Simulation summary

At the DFT-HSE06 level, BaP3NO11 (space group #14) shows a calculated minimum direct energy gap of 5.01 eV and a calculated electronic band gap Eg with SOC included of 5.00 eV. At the r²SCAN+rVV10 level, CsPaSe2Cl (space group P21/m) shows a calculated minimum direct energy gap of 0.78 eV and a calculated electronic band gap Eg with SOC included of 0.60 eV. According to DFT-HSE06, NaCr2MoF8 (space group #12) has a calculated minimum direct energy gap of 3.50 eV. According to DFT-HSE06, CuPtTeO6 (space group C2/c) has a calculated minimum direct energy gap of 2.64 eV and a calculated electronic band gap Eg with SOC included of 2.53 eV.